Crystal & Symmetry & Case & Functional & Result \\
\hline
Fr$_2$AsOClF$_4$ & I4mm, tetragonal & - & r²SCAN & ε$_∞$ (isotropic average) 2.293; directionally averaged long-wavelength refractive index 1.514; birefringence Δn (n$_e$ − n$_o$) 0.021 \\
Zn$_2$Cd$_2$SSe$_3$ & Amm2, orthorhombic & - & Stillinger-Weber (force field) & θ$_D$ from the mean sound velocity 282.7 K \\
Ga$_2$In$_2$AsSbP$_2$ & Pm, monoclinic & at 2 GPa & HSE & calculated band gap E$_g$ 0.78 eV \\
La3Ti3Al2C2 & Fmmm & - & PET-MAD-S 1.6 (machine-learned potential) & formation energy per atom -0.22 eV atom⁻¹ \\